Calculated properties

We ran r2SCAN on ZrMnGa (Imma) and found that its nearest-neighbour bond length d(Mn–Ga) is 2.61 Å and its nearest-neighbour bond length d(Zr–Mn) is 3.03 Å.
When Ta7Se12 (C2/m) is calculated with r²SCAN+rVV10, the nearest-neighbour bond length d(Ta–Se) is 2.56 Å.
We ran r2SCAN on Zr₆Zn₂In (Immm) and found that its Zn–Zn nearest-neighbor distance is 2.45 Å, its nearest-neighbour bond length d(Zr–Zn) is 2.74 Å, its nearest-neighbour bond length d(Zn–In) is 3.00 Å and its nearest-neighbour bond length d(Zr–In) is 3.07 Å.
We ran r2SCAN on VMoRh₂ (P4/mmm) and found that its nearest-neighbour bond length d(Mo–Rh) is 2.70 Å and its nearest-neighbour bond length d(V–Rh) is 2.70 Å.
When NiCuP (F4̄3m) is calculated with r2SCAN, the nearest-neighbour bond length d(Cu–P) is 2.30 Å and the nearest-neighbour bond length d(Ni–P) is 2.30 Å.
We ran r2SCAN on Sc₃Ga₄Ge₂ (P6̄2m) and found that its nearest-neighbour bond length d(Ga–Ge) is 2.57 Å, its Ga–Ga nearest-neighbor distance is 2.67 Å and its nearest-neighbour bond length d(Sc–Ga) is 2.68 Å.
When RbTlSn₂Br₆ (C2/c) is calculated with r²SCAN+rVV10, the nearest-neighbour bond length d(Sn–Br) is 2.67 Å, the nearest-neighbour bond length d(Tl–Br) is 3.30 Å and the nearest-neighbour bond length d(Rb–Br) is 3.40 Å.
When BiSb (Pmma) is calculated with r²SCAN+rVV10, the Sb–Sb nearest-neighbor distance is 2.90 Å and the Bi–Bi nearest-neighbor distance is 3.02 Å.
We ran r²SCAN+rVV10 on Ag₅Br₄Cl₂ (C2/m) and found that its nearest-neighbour bond length d(Ag–Br) is 2.60 Å and its nearest-neighbour bond length d(Ag–Cl) is 2.71 Å.
We ran r2SCAN on Mg3Rh2In7 (C2/c) and found that its nearest-neighbour bond length d(Rh–In) is 2.66 Å and its nearest-neighbour bond length d(Mg–Rh) is 2.76 Å.
We ran r2SCAN on ScRhO₃ (Cmcm) and found that its nearest-neighbour bond length d(Rh–O) is 2.00 Å and its nearest-neighbour bond length d(Sc–O) is 2.08 Å.
We ran r2SCAN on Na4Ag2BiAs (Amm2) and found that its nearest-neighbour bond length d(Ag–As) is 2.55 Å, its nearest-neighbour bond length d(Ag–Bi) is 2.78 Å, its nearest-neighbour bond length d(Na–As) is 3.11 Å and its Na–Na nearest-neighbor distance is 3.13 Å.
We ran r2SCAN on GdPdCd (P6̄2m) and found that its nearest-neighbour bond length d(Pd–Cd) is 2.77 Å and its nearest-neighbour bond length d(Gd–Pd) is 3.04 Å.
We ran r²SCAN+rVV10 on AuGa₂Se₄ (P4̄2m) and found that its nearest-neighbour bond length d(Ga–Se) is 2.41 Å and its nearest-neighbour bond length d(Au–Se) is 2.56 Å.
We ran r2SCAN on CaPt6B4 (P-3m1) and found that its B–B nearest-neighbor distance is 1.90 Å, its nearest-neighbour bond length d(Pt–B) is 2.15 Å and its nearest-neighbour bond length d(Ca–Pt) is 3.33 Å.
When C₁₄H₁₈ClNO₂ (P1̄) is calculated with r²SCAN+rVV10, the nearest-neighbour bond length d(C–H) is 1.08 Å, the nearest-neighbour bond length d(C–O) is 1.21 Å, the C–C nearest-neighbor distance is 1.39 Å, the nearest-neighbour bond length d(C–N) is 1.45 Å and the nearest-neighbour bond length d(C–Cl) is 1.74 Å.
When Mo4AlGeC2 (P-6m2) is calculated with r2SCAN, the nearest-neighbour bond length d(Mo–C) is 2.11 Å, the nearest-neighbour bond length d(Mo–Ge) is 2.68 Å and the nearest-neighbour bond length d(Mo–Al) is 2.80 Å.
We ran r2SCAN on HfTa₅Mn₆ (Cmmm) and found that its nearest-neighbour bond length d(Ta–Mn) is 2.62 Å and its nearest-neighbour bond length d(Hf–Mn) is 2.67 Å.
When CsUBr6 (R-3m) is calculated with r²SCAN+U, the nearest-neighbour bond length d(U–Br) is 2.69 Å and the nearest-neighbour bond length d(Cs–Br) is 4.23 Å.
We ran r2SCAN on Ba₄Sr₃Mg (P4/mmm) and found that its nearest-neighbour bond length d(Ba–Mg) is 3.75 Å, its Ba–Ba nearest-neighbor distance is 4.30 Å and its Sr–Sr nearest-neighbor distance is 4.30 Å.
When NpCuAs2 (P4/nmm) is calculated with r2SCAN, the nearest-neighbour bond length d(Cu–As) is 2.49 Å, the As–As nearest-neighbor distance is 2.78 Å and the nearest-neighbour bond length d(Np–As) is 3.00 Å.
When Pd₄SiP (Pnma) is calculated with r2SCAN, the nearest-neighbour bond length d(Pd–P) is 2.32 Å and the nearest-neighbour bond length d(Pd–Si) is 2.47 Å.
When La₃NiPd (C2/m) is calculated with r2SCAN, the Ni–Ni nearest-neighbor distance is 2.67 Å, the nearest-neighbour bond length d(La–Ni) is 2.75 Å and the nearest-neighbour bond length d(La–Pd) is 2.98 Å.
When Ti₈In₄CN₃ (P3̄m1) is calculated with r2SCAN, the nearest-neighbour bond length d(Ti–N) is 2.09 Å, the nearest-neighbour bond length d(Ti–C) is 2.11 Å and the nearest-neighbour bond length d(Ti–In) is 2.98 Å.
When C₁₈H₂₀Br₂N₄O₆ (P1̄) is calculated with r²SCAN+rVV10, the nearest-neighbour bond length d(C–Br) is 1.89 Å.
When K₃PaF₈ (I4/mmm) is calculated with r2SCAN, the nearest-neighbour bond length d(Pa–F) is 2.22 Å and the nearest-neighbour bond length d(K–F) is 2.69 Å.
We ran r2SCAN on CaMgGe (P4/nmm) and found that its nearest-neighbour bond length d(Mg–Ge) is 2.78 Å and its nearest-neighbour bond length d(Ca–Ge) is 3.08 Å.
When La₅Co₂ (C2/c) is calculated with r2SCAN, the nearest-neighbour bond length d(La–Co) is 2.34 Å.
We ran r2SCAN on Hf3FeSi3 (C2/m) and found that its nearest-neighbour bond length d(Fe–Si) is 2.25 Å, its Si–Si nearest-neighbor distance is 2.40 Å and its nearest-neighbour bond length d(Hf–Si) is 2.68 Å.
When Ir₃S₄ (C2/m) is calculated with r2SCAN, the nearest-neighbour bond length d(Ir–S) is 2.26 Å.
We ran r²SCAN+rVV10 on Rb2Li4BiSb (Pmm2) and found that its Li–Li nearest-neighbor distance is 2.78 Å, its nearest-neighbour bond length d(Li–Sb) is 2.79 Å, its nearest-neighbour bond length d(Li–Bi) is 2.85 Å and its nearest-neighbour bond length d(Rb–Li) is 3.54 Å.
We ran r2SCAN on Ba₃In₂MoO₉ (P3̄m1) and found that its nearest-neighbour bond length d(Mo–O) is 1.93 Å, its nearest-neighbour bond length d(In–O) is 2.08 Å and its nearest-neighbour bond length d(Ba–O) is 2.83 Å.